{"compound": "zinc-blende InP", "space_group": "F-43m", "system": "Sn migration by the interstitial mechanism, path: the lowest for long-range travel, charge 0", "method": "r2SCAN", "migration barrier [eV]": 0.84}
{"compound": "W2C", "space_group": "P-31m", "system": "Be migration by the vacancy mechanism, on W's site, paired with a vacancy of W", "method": "optB86b-vdW on r2SCAN geometries", "remark": "not checked against measurements; activation energies built on it missed their lab check", "migration barrier (within the (001) plane) [eV]": 2.40, "upper bound on the migration barrier (in all three dimensions) [eV]": 2.62, "top of the highest hop in which the guest moves (above the lowest guest-vacancy pair) [eV]": 2.25}
{"compound": "titanium (Ti)", "space_group": "P63/mmc, #194", "system": "Bi diffusion via vacancies, substitutional on the Ti site, paired with V_Ti", "method": "PBEsol on r2SCAN geometries", "remark": "not checked against measurements", "migration barrier (within the (001) plane) [eV]": 0.60, "upper bound on the migration barrier (in all three dimensions) [eV]": 0.69, "top of the highest hop in which the guest moves (above the lowest guest-vacancy pair) [eV]": 0.38, "solute-vacancy binding energy (positive if they attract) [eV]": 0.37}
{"compound": "Ta2AlC", "space_group": "P63/mmc, #194", "system": "Na_i migration", "method": "RPBE on r2SCAN geometries", "remark": "not checked against measurements", "migration barrier (within the (001) plane) [eV]": 0.19, "upper bound on the migration barrier (in all three dimensions) [eV]": 8.33, "solution energy at the highest saddle (against bulk Na) [eV]": 4.98}
{"compound": "diffusion of the pair of substitutional B and a vacancy on Si sites along the (103)[010] symmetric tilt grain boundary in C11b WSi2", "method": "RPBE", "remark": "not checked against measurements", "migration barrier (along [010]) [eV]": 1.61, "migration barrier (along [-301]) [eV]": 2.22, "migration barrier in the easiest direction minus the bulk's [eV]": 0.97, "migration barrier in the easiest direction minus the bulk's, plus the segregation energy [eV]": -0.77}
{"compound": "cubic Y2O3", "space_group": "Ia-3", "system": "Ca migration by the interstitial mechanism, path: the lowest for long-range travel, charge +2", "method": "HSE06", "remark": "not checked against measurements", "migration barrier [eV]": 1.62, "migration volume (positive if pressure raises the barrier) [Å³]": 5.6, "slope of the migration barrier with tensile biaxial strain in the (001) plane (minimum over orientations) [meV/%]": -186, "slope of the migration barrier with tensile biaxial strain in the (001) plane (maximum over orientations) [meV/%]": 33, "slope of the migration barrier with tensile strain under uniaxial stress along [110] (minimum over orientations) [meV/%]": -159, "slope of the migration barrier with tensile strain under uniaxial stress along [110] (maximum over orientations) [meV/%]": 52}
{"compound": "zirconium(IV) carbide (ZrC)", "space_group": "Fm-3m, #225", "system": "Y diffusion via vacancies, substitutional on the Zr site, paired with V_Zr", "method": "r2SCAN", "remark": "not checked against measurements; a lower path may be missing; activation energies built on it missed their lab check", "migration barrier (in all three dimensions) [eV]": 5.03, "top of the highest hop in which the guest moves (above the lowest guest-vacancy pair) [eV]": 3.71}
{"compound": "zirconium(III) nitride (ZrN)", "space_group": "Fm-3m, #225", "system": "Ir diffusion via vacancies, substitutional on the Zr site, paired with V_Zr", "method": "PBEsol on r2SCAN geometries", "remark": "not checked against measurements; activation energies built on it missed their lab check", "migration barrier (in all three dimensions) [eV]": 2.64, "top of the highest hop in which the guest moves (above the lowest guest-vacancy pair) [eV]": 2.64}
{"compound": "TaN", "space_group": "P-6m2", "system": "Hf migration by the vacancy mechanism, on Ta's site, paired with a vacancy of Ta", "method": "r2SCAN", "remark": "not checked against measurements; activation energies built on it missed their lab check", "migration barrier (within the (001) plane) [eV]": 3.91, "upper bound on the migration barrier (in all three dimensions) [eV]": 4.12, "top of the highest hop in which the guest moves (above the lowest guest-vacancy pair) [eV]": 3.06}
{"compound": "diffusion of the interstitial O in bulk B20 CoSi", "method": "RPBE", "remark": "the same calculation in r2SCAN missed its lab check; not relaxed in its magnetic state", "migration barrier [eV]": 0.93}
{"compound": "ZB gallium monoarsenide", "system": "N_i migration, path: the lowest for long-range travel, charge -1", "method": "r2SCAN", "migration barrier [eV]": 1.61}
{"compound": "hafnium(III) nitride (HfN)", "space_group": "Fm-3m, #225", "system": "Pd_i migration", "method": "r2SCAN", "remark": "not checked against measurements", "migration barrier (in all three dimensions) [eV]": 1.20, "solution energy at the highest saddle (against bulk Pd) [eV]": 9.83, "energy of the true interstitial above the lowest form, where it takes a host atom's site [eV]": 1.13, "migration barrier as a true interstitial, never resting on a host atom's site [eV]": 0.07}
{"compound": "RuTi", "space_group": "Pm-3m", "system": "La migration by the vacancy mechanism, starting from La on Ru's site and a vacancy of Ru, whose lowest pair has La moved to Ti's site", "method": "optB86b-vdW on r2SCAN geometries", "remark": "not checked against measurements; a structure wasn't relaxed in its final electronic state; an upper bound; activation energies built on it missed their lab check", "migration barrier (in all three dimensions) [eV]": 4.42, "top of the highest hop in which the guest moves (above the lowest guest-vacancy pair) [eV]": 2.54}
{"compound": "Ta4N5", "space_group": "I4/m, #87", "system": "Mg_i migration", "method": "r2SCAN", "remark": "not checked against measurements; a lower path may be missing", "migration barrier (along [001]) [eV]": 4.48, "upper bound on the migration barrier (in all three dimensions) [eV]": 5.05, "solution energy at the highest saddle (against bulk Mg) [eV]": 4.08}
{"compound": "Ta2C", "space_group": "P-3m1", "system": "Fe migration by the vacancy mechanism, on Ta's site, paired with a vacancy of Ta", "method": "PBEsol on r2SCAN geometries", "remark": "not checked against measurements; activation energies built on it missed their lab check", "migration barrier (within the (001) plane) [eV]": 2.82, "upper bound on the migration barrier (in all three dimensions) [eV]": 4.35, "top of the highest hop in which the guest moves (above the lowest guest-vacancy pair) [eV]": 2.75}
{"compound": "Ni2Al3", "space_group": "P-3m1, #164", "system": "In diffusion via vacancies, starting from In_Ni + V_Ni, lowest-energy pair with In moved to the Al site", "method": "RPBE on r2SCAN geometries", "remark": "not checked against measurements; an upper bound; activation energies built on it missed their lab check", "migration barrier (within the (001) plane) [eV]": 2.30, "upper bound on the migration barrier (in all three dimensions) [eV]": 2.66, "top of the highest hop in which the guest moves (above the lowest guest-vacancy pair) [eV]": 1.65}